1. gas-phase dissociative ionization e⁻ + InMe3(PH3) → InMe3 + PH3⁺ + 2 e⁻: PBE0-D3(BJ)//ωB97X-D3(BJ) (remark: not checked against measurements) 0 K thermochemical threshold energy 10.05 eV
2. amorphous Al₂O₃ with 7.2 OH/nm², reaction C2H2N3* + H2 → triazole + H* at a full inhibitor layer of 1,2,4-triazole (bound by triazole + OH* → C2H2N3* + H2O; 2.7 per nm²), A = 1.11 nm² per cell: r²SCAN+rVV10 (remark: one patch of a glass that a learned potential made; the slab has a lower form) product-state length of the newly formed H–Al bond 1.65 Å
3. a-GaZnO (Ga:Zn = 5:1), Ga atom (neighbours O at 1.88, 1.89, 1.92, 2.02 and 2.30 Å; H at 1.90 Å; nearest metal Zn at 2.84 Å; 1.9 Å from the defect) at an O vacancy holding one H (charge 0; as H on metal; the missing O was bonded to 3 Ga; nearest metals Ga at 1.8 Å, Ga at 2.0 Å, Ga at 2.1 Å, Ga at 3.2 Å and Ga at 3.4 Å): r2SCAN meta-GGA (remark: not checked against measurements; a learned potential made the glass; it may ionize in a larger cell; this method's Ga and In couplings were 30 to 70% too small in two measured radicals; the isotropic part lacks core polarization; this form is never the stable one in HSE06) ⁶⁹Ga isotropic hyperfine coupling constant 97.0 MHz, principal value of A(⁶⁹Ga) with the smallest magnitude 92.0 MHz, principal ⁶⁹Ga HFCC (middle in magnitude) 92.0 MHz, ⁶⁹Ga hyperfine coupling Azz (largest-magnitude principal value) 106 MHz
4. Ba-substituted perovskite SrTiO₃ (6 Ba on Sr sites per 8 formula units), single SQS, relaxed to zero stress: DFT-LDA (remark: not checked against measurements) ΔE vs. 0.25 SrTiO₃ (perovskite) + 0.75 BaTiO₃ (perovskite) 11.8 meV per formula unit
5. intermetallic SrAu₅ (P6/mmm, No. 191): RPBE (remark: not checked against measurements) ballistic conductance per unit area across the (0001) plane 0.693 ×10¹⁵ S/m², ballistic conductance per unit area across the (101̄0) plane 0.485 ×10¹⁵ S/m², ballistic conductance per unit area across the (112̄0) plane 0.503 ×10¹⁵ S/m², ballistic conductance per unit area across the (101̄1) plane 0.649 ×10¹⁵ S/m², direction-averaged specific Sharvin conductance 0.583 ×10¹⁵ S/m²
6. one Na atom on a perfect, vacancy-free 1H-MoTe₂ ML sheet (freestanding), saddle-point geometry for through-sheet diffusion: r²SCAN+rVV10 distortion energy of the sheet 4.06 eV
7. slab model of the antipolar orthorhombic Pbca ZrO₂ (001) surface (free-standing, 6 cation layers), orientation referred to a 10.1 Å × 5.3 Å × 5.1 Å cell, in-plane strain εxx = εyy = -1.5%, uncovered faces: r²SCAN+rVV10 (remark: not checked against measurements; the k-mesh can miss a band edge) E_vac − E_VBM averaged over both surfaces 6.90 eV, electron affinity averaged over both surfaces 3.09 eV, calculated band gap (counting any surface states) 3.8 eV
8. free pair of neutral titanium and lead atoms, energetically most favorable electronic state identified: scalar-relativistic r²SCAN E(HOMO) at a distance of 2.2 Å -3.65 eV, E(HOMO) at a distance of 2.4 Å -3.99 eV
9. a-In–Ga–Zn–O with cation ratio In:Ga:Zn = 1:1:2, Ga atom (bonded to 4 O at 1.82 to 1.90 Å), pristine, quenched model 2: LAK on r²SCAN geometries (remark: such values missed their lab check; a learned potential made the glass) ⁷¹Ga quadrupolar coupling constant C_Q 22.8 MHz
10. hexagonal gallium(III) nitride, interstitial titanium (Tiᵢ), under the most favourable growth conditions for the dopant, Δμ_Ti = -2.6 eV relative to the elemental phase: r²SCAN with HSE06 band edges (remark: a lower state may be missing; an unsure finite-size correction; not checked against measurements) formation energy at the VBM for charge state +4 0.31 eV, formation energy at the VBM for charge state +3 1.15 eV, defect formation energy at mid-gap 5.97 eV
11. WO(CH₃)Cl₃* → WOCl₃* + CH₃* on W(110): r²SCAN+rVV10//rev-vdW-DF2 (remark: the same calculation in rev-vdW-DF2 missed its lab check; no saddle, as the path falls straight to the products; further bonds break past the saddle) energy barrier of the proposed pathway from the adsorbed reactant 0.11 eV
12. titanium monosilicide (Pnma, No. 62), interstitial boron (Bᵢ), ground-state configuration, B adjacent to 2 Si and 4 Ti: r2SCAN meta-GGA (remark: rough, from a coarse k-mesh) trace of the relaxation volume tensor 7.0 Å^3
13. conversion of adsorbed NH₃ and adsorbed fluorine into adsorbed NH₂ and adsorbed HF on Ru(0001): harmonic transition-state theory on optB88-vdW//rev-vdW-DF2 (remark: the same calculation in rev-vdW-DF2 missed its lab check on barriers; a lower minimum lies just before the saddle) 200 °C forward rate constant per site at unit coverages, log10(k/s⁻¹) 4.0, 300 °C forward rate constant per site at unit coverages, log10(k/s⁻¹) 5.4, 400 °C forward rate constant per site at unit coverages, log10(k/s⁻¹) 6.4
14. free pair of neutral fluorine and silicon atoms, pair energy minus the sum of the isolated-atom energies, lowest state found: scalar-relativistic ωB97M-V (remark: not checked against measurements) interatomic potential at 1.4 Å -5.180 eV
15. magnesia (Fm3̄m, No. 225), manganese atom occupying a magnesium lattice site (Mn_Mg), most favourable atomic arrangement for each defect charge: DD-r²SCAN (remark: the supercell may bias an open shell's anisotropy; not checked against measurements) lowest principal value of the defect elastic dipole, q = +1, Fermi energy at the valence-band maximum (expansion positive) -1.2 eV, intermediate principal double-force moment of the defect (elastic dipole, positive = expansive), charge +1, Fermi level at the top of the valence band -1.2 eV, largest elastic dipole eigenvalue at charge +1, Fermi energy at the valence-band maximum (positive if the lattice expands) 4.6 eV
16. (2×1)-reconstructed Si(100) carrying one H on every dimer atom, etch step (*Si)SiI3 + I(g) → *Si• + SiI4(g) (I• breaking the last Si-Si back bond; once the site has reacted with 2 HI), surface area of 1.18 nm² per cell: r²SCAN+rVV10 (remark: not checked against measurements; its electronic state is in doubt; other bonds change too; without the halogen atom's spin-orbit coupling) reaction energy from the separated reactants to the adsorbed products, before desorption -1.48 eV
17. titanium disilicide (Fddd, No. 70), aluminum atom occupying a titanium lattice site (Al_Ti), axes labelled so that c > b > a: RPBE (remark: not checked against measurements) formation energy relative to the most stable Al site in the extreme Ti-rich limit, where a native defect has zero formation energy 3.33 eV, formation energy relative to the most stable Al site in the extreme Si-rich limit, where a native defect has zero formation energy 0.00 eV, ΔEf relative to the most stable Al site (midpoint chemical potentials) 0.81 eV
18. the gas-phase dissociative ionization e⁻ + MoF2Cl4 → MoF2Cl3⁺ + Cl + 2 e⁻: PBE0-D3(BJ)//ωB97X-D3(BJ) (remark: not checked against measurements) 0 K thermochemical threshold energy 10.83 eV
19. gaseous YCp, name: (cyclopentadienyl)yttrium: ωB97M-V without VV10//ωB97X-D3(BJ) (remark: a ground state's spin is unsure) electric dipole moment 0.94 D
20. gallium(III) antimonide (F4̄3m, No. 216), coherent twin boundary with (111) as the twin plane, rotation twin, stretched equally by 2% along both in-plane directions: LDA on r²SCAN geometries electron potential energy discontinuity at the fault, positive if higher on the cation-face side -0.002 eV
21. amorphous SiOCN with 11% H (modelled as Si40O40N18C10H14), one CO2 molecule: rev-vdW-DF2 on r²SCAN+rVV10 geometries (remark: not checked against measurements; the glass is a bond-switching model; for the intact gas, which may also react with the glass) median lowest-site insertion energy E_ins (5 cells, free-gas reference, negative = bound) -0.46 eV
22. CaPtGe (calcium platinum germanide) (Pnma, No. 62), crystal structure from r2SCAN, cell edges b, a, c in order of increasing length: LAK ballistic conductance per unit area across the (001) plane 0.393 ×10¹⁵ S/m², ballistic conductance per unit area across the (100) plane 0.321 ×10¹⁵ S/m², ballistic conductance per unit area across the (010) plane 0.492 ×10¹⁵ S/m², ballistic conductance per unit area across the (110) plane 0.457 ×10¹⁵ S/m², ballistic conductance per unit area across the (101) plane 0.399 ×10¹⁵ S/m², ballistic conductance per unit area across the (011) plane 0.483 ×10¹⁵ S/m²
23. α-cristobalite SiO₂ (101) with silanol number αOH = 4.9 nm⁻² (single silanols), surface O atom (bonded to Si, and to Ru of the adsorbate; 0.3 Å below the adsorbate-free surface's top heavy atom) beside the adsorbed product of the step O-H* + Ru(EtCp)(dmpd) → O-Ru(dmpd)* + EtCpH (dmpd = 2,4-dimethylpentadienyl), θ = 0.61 nm⁻²: PBEsol ΔSCF on r²SCAN+rVV10 geometries (remark: its lab check passed, but had no case like this; the product may have lower forms) O 1s binding energy (referenced to the vacuum level of the adsorbate-free surface, calibrated to one measured line) 535.86 eV, EB(O 1s) − EB(substrate O 1s) -2.08 eV
24. a regular Ga-O bond near the interface of amorphous Al2O3 on β-Ga2O3(-201), 1.8 Å into the β-Ga2O3 from interface 1, total charge 0, reaction: Ga-O + H2 → Ga-H + H-O: r2SCAN meta-GGA (remark: one path at one site in one model; an end point may not be fully relaxed; the reactants have a lower arrangement; not checked against measurements) energy barrier from the initial state to the transition state 1.16 eV
25. NH2 on S's site in free-standing monolayer 2H-MoS2: r²SCAN+rVV10 + spin-orbit coupling (remark: such values missed their lab check) (0/+) thermodynamic transition level above the valence band edge 0.60 eV, (0/+) thermodynamic transition level below the conduction band edge 1.13 eV, (+1/0) transition level referenced to vacuum -5.52 eV, (-/0) thermodynamic transition level above the valence band edge 1.89 eV, (-/0) thermodynamic transition level below the conduction band edge -0.16 eV, (0/-1) transition level referenced to vacuum -4.24 eV
26. gas-phase dissociative electron attachment e⁻ + CH2(SiMe3)2 → (CH3)3SiCH2Si(CH2)(CH3)2 + H⁻, parent molecule: bis(trimethylsilyl)methane: r²SCAN-D4//ωB97X-D3(BJ) (remark: not checked against measurements) 0 K thermochemical threshold energy 3.41 eV
27. removal of CO from gaseous Mo(CO)₂(PH₃) to leave Mo(CO)(PH₃): r²SCAN-D4//ωB97X-D3(BJ) (remark: not checked against measurements; a ground state's spin is unsure) dissociation energy at 0 K 2.79 eV
28. bare NiSi(010), in the setting Pnma, whose b is the shortest axis, C atom (in C10H10Ru; bonded to 2 C and Ru, and to Si of the surface) of reacted RuCp2 (rearranged), coverage 0.89 per nm²: r²SCAN ΔSCF on r²SCAN+rVV10 geometries (remark: its lab check passed, but had no case like this; the thin slab distorts; the surface is metastable, as it has a lower form; other products may be lower) binding energy of the C 1s photoemission line (zero at the Fermi level, calibrated using one measured line) 284.52 eV
29. thermal atomic layer deposition of Rh on Rh(211) from Rh(acac)(CO)₂ and H₂, with the metal precursor dosed first, doses: 10 Pa for 2 s then 100 Pa for 10 s, with 5 s purges, acac: acetylacetonate: a mean-field microkinetic model on rev-vdW-DF2 (worse than guessing on published processes) (remark: this model missed its lab check; every site acts as a step edge in the model; the precursor already loosens a ligand as it lands; the model has no sink for the precursor's carbon, so any that stays limits growth; saturation is unsure, as dense layers rebuild the surface; self-limited growth) net areal density of Rh atoms added per cycle at 200 °C 3.4 atoms/nm², net areal density of Rh atoms added per cycle at 300 °C 3.3 atoms/nm², net areal density of Rh atoms added per cycle at 400 °C 3.5 atoms/nm²
30. free pair of neutral selenium and strontium atoms, lowest electronic state found, unrestricted calculation: scalar-relativistic r²SCAN net number of unpaired electrons at 2.4 Å 0.00
31. GeAsSe (Pnna, No. 52), hydrogen atom occupying a selenium lattice site (H_Se), optimal growth conditions for doping, H at -0.71 eV and Se at -0.5 eV on a chemical-potential scale where the pure elements are 0: r²SCAN+rVV10 with HSE06 band edges (remark: not checked against measurements) formation energy at the VBM for charge state +1 1.27 eV, formation energy at the VBM for charge state 0 2.24 eV, formation energy at the VBM for charge state -1 3.50 eV, defect formation energy at mid-gap 2.24 eV
32. the aqueous oxidation of the Ge-H bond of GeH(GeH3)(OH)-H (a cluster model of germanium) by H2O2, 3 further explicit waters, etchant at 1 mol/L, one-step oxidation: r²SCAN-D4/SMD//B3LYP-D4 (remark: this method missed its lab check) free energy of the pre-reaction complex with respect to the isolated reactants at 25 °C 17.1 kJ/mol, ΔG‡ vs separated reactants (Ge–O and H–O formation, Ge–H and O–O cleavage, transfer of 4 H, 25 °C) 81.7 kJ/mol, ΔG(separated reactants → product complex) at 25 °C -366.7 kJ/mol